formula	space group	system	functional	remark	isotropic part of the ¹⁷O hyperfine tensor [MHz]	anisotropic ¹⁷O hyperfine coupling constant b (A∥ = a + 2b) [MHz]	C_Q(¹⁷O) [MHz]	spin-up minus spin-down electron count in the atom's Voronoi cell [electrons]
low quartz (SiO2)	-	phosphorus replacing oxygen (PO), charge 0, spin 1/2, about C1 symmetry, nucleus: O with 2 Si at 1.61 Å, 3.08 Å from the atom with the most spin	DD-PBE0 on HSE06 geometries	-	-13.6	-2.48	-5.70	0.025
monoclinic HfO2	P21/c	interstitial O, charge -1, spin 1/2, about C1 symmetry, nucleus: O with 3 Hf at 2.05 to 2.10 Å, 4.44 Å from the atom with the most spin	DD-PBE0 on HSE06 geometries	this charge is never the stable one	-4.88	-3.02	-0.83	0.017